Computed values

According to r2SCAN+rVV10, PbLa2O2 in I4/mmm has a photon-energy span of the optically clear window above the lowest-lying plasmon mode of 0.60 eV, a photon-energy span of the hyperbolic band of 1.64 eV, a C* (CIE L*C*h) of 30, a L* value of 48, a CIELAB red–green component of 21 and a yellowness (b*) of -22.

According to r2SCAN, Ba2PtGa in R3m, #160 has a photon-energy span of the optically clear window above the lowest-lying plasmon mode of 0.00 eV, a photon-energy span of the hyperbolic band of 0.00 eV, a C* (CIE L*C*h) of 21, a L* value of 79, a CIELAB red–green component of -9 and a yellowness (b*) of 19.

At the r2SCAN level, La3Ta2N6 in I4/mmm, #139 shows a photon-energy span of the optically clear window above the lowest-lying plasmon mode of 0.98 eV, a photon-energy span of the hyperbolic band of 0.76 eV, a C* (CIE L*C*h) of 7, a L* value of 59, a CIELAB red–green component of -7 and a yellowness (b*) of -1.

At the r2SCAN+rVV10 level, Sn4Se4I in I4/m, #87 shows a photon-energy span of the optically clear window above the lowest-lying plasmon mode of 0.00 eV, a photon-energy span of the hyperbolic band of 0.11 eV, a C* (CIE L*C*h) of 2, a L* value of 77, a CIELAB red–green component of -2 and a yellowness (b*) of 0.0.

At the r2SCAN+rVV10 level, Y4Sb3Te in Pmmm, #47 shows a photon-energy span of the optically clear window above the lowest-lying plasmon mode of 0.00 eV, a photon-energy span of the hyperbolic band of 0.00 eV, a C* (CIE L*C*h) of 3, a L* value of 67, a CIELAB red–green component of -3 and a yellowness (b*) of -1.

According to r2SCAN+rVV10, SrNbO3 in Pnma, #62 has a photon-energy span of the optically clear window above the lowest-lying plasmon mode of 2.74 eV, a photon-energy span of the hyperbolic band of 0.00 eV, a C* (CIE L*C*h) of 87, a L* value of 62, a CIELAB red–green component of 49 and a yellowness (b*) of 72.

According to r2SCAN+rVV10, Ba4SI3 in R-3m, #166 has a photon-energy span of the optically clear window above the lowest-lying plasmon mode of 2.34 eV, a photon-energy span of the hyperbolic band of 0.00 eV, a C* (CIE L*C*h) of 65, a L* value of 59, a CIELAB red–green component of 16 and a yellowness (b*) of 63.

At the r2SCAN level, La3PTe2 in C2/m shows a photon-energy span of the optically clear window above the lowest-lying plasmon mode of 0.00 eV, a photon-energy span of the hyperbolic band of 0.00 eV, a C* (CIE L*C*h) of 12, a L* value of 53, a CIELAB red–green component of -7 and a yellowness (b*) of -10.